crystal & case & method & remark & result \\
\hline
amorphous HfO$_2$ film on a monolayer of WSe$_2$ & O vacancy (charge 0; 1.5 Å into the amorphous HfO2 from the interface; nearest its centre are Hf at 1.9 Å, Hf at 2.0 Å and O at 2.1 Å) in a stack & PBEsol on HSE06+D3(BJ) geometries & atoms' shifts narrowly missed their lab check; one small model of the interface & defect-induced Hf 4f BE shift in the initial-state approximation (one atom, 1.9 Å from the defect center) -0.13 eV; defect-induced Hf 4f BE shift in the initial-state approximation (one atom, 2.0 Å from the defect center) 0.10 eV; defect-induced O 1s BE shift in the initial-state approximation (one atom, 2.1 Å from the defect center) 0.81 eV; defect-induced Hf 4f BE shift in the initial-state approximation (one atom, 2.1 Å from the defect center) -0.08 eV; defect-induced O 1s BE shift in the initial-state approximation (one atom, 2.5 Å from the defect center) 0.07 eV; defect-induced O 1s BE shift in the initial-state approximation (one atom, 2.6 Å from the defect center) 0.11 eV \\
monoclinic HfO2(010) between TiN(001) electrodes & Si on Ti's site (0.5 Å outside the electrode's outer plane; nearest its centre are Si at 0.0 Å, O at 1.7 Å and N at 1.8 Å) in a stack & PBEsol on r2SCAN geometries & atoms' shifts narrowly missed their lab check; one small model of the interface; the stack has a lower, rebuilt form & defect-induced Hf 4f BE shift in the initial-state approximation (one atom, 3.3 Å from the defect center) 0.24 eV; defect-induced Hf 4f BE shift in the initial-state approximation (one atom, 3.4 Å from the defect center) 0.12 eV \\